Calculated properties

When an As-for-N substitution complexed with a Mg-for-Ga substitution (As_{N}–Mg_{Ga}) in α-gallium mononitride (charge 0, spin 1/2, about C3v symmetry, nucleus: Mg with 4 N at 1.99 to 2.46 Å and 1 As at 2.52 Å, part of the defect, 2.52 Å from the atom with the most spin) is calculated with HSE06 (remark: the isotropic part lacks core polarization), the ²⁵Mg Fermi contact term a_iso is 5.84 MHz and the b(²⁵Mg) = (A∥ − a)/2 is -1.64 MHz.
When Mg on Si's site next to Mg on Si's site in 4H-SiC [P63mc] (4H polytype, charge 0, spin 2, on the hexagonal site of Si and the quasi-cubic site of Si, about C1 symmetry, nucleus: Mg with 4 C at 2.05 to 2.15 Å, part of the defect, 2.09 Å from the atom with the most spin) is calculated with DD-PBE0 on HSE06 geometries (remark: a state with opposed spins is lower; the ground state is unsure; the isotropic part lacks core polarization), the ²⁵Mg Fermi contact term a_iso is 2.77 MHz and the b(²⁵Mg) = (A∥ − a)/2 is -0.63 MHz.